r2SCAN+rVV10 run on a shorted capacitor of polar (Pca21) Hf0.5Zr0.5O2 (001) between Ti-ended TiN(111) electrodes, 8 cation planes thick, ordered alloy, rock-salt TiN strained to fit the film, abrupt single-domain model, polarization counted from cubic fluorite, with 1/6 O added for each outermost cation at its top interface, polarized toward the top interface, at the interface that the polarization points toward (remark: not checked against measurements; the film reconstructed here) finished: surface density of contacts between the film's Hf and the electrode's Ti = 12.6 per nm², shortest contact distance between film Hf and electrode Ti atoms = 2.92 angstrom, avg. contact length, film Hf to electrode Ti = 3.28 angstrom